1. non-crystalline InGaZnO4 formed by cooling at 270 kelvin per picosecond, O atom (bonded to 1 In, 1 Ga and 1 Zn; 2.85 Å from the defect) at an O vacancy holding one H (charge -1; as H on metal; the missing O was bonded to 2 In and 2 Zn; nearest metals Zn at 1.9 Å, In at 2.0 Å, In at 2.5 Å, Zn at 2.8 Å and In at 3.5 Å): r2SCAN (remark: not checked against measurements; a learned potential made the glass; metals trap two of the electrons, and in HSE06 such forms are almost never as stable as charge +1; includes a lasting rearrangement of the glass; without the cell's charged background, about 0.2 eV higher per unit of positive charge; with the core hole its sign may differ) O 1s binding energy shift without final-state effects, relative to the O average in the defect-free film -0.13 eV, change in the atom's initial-state O 1s binding energy on introducing the defect -0.20 eV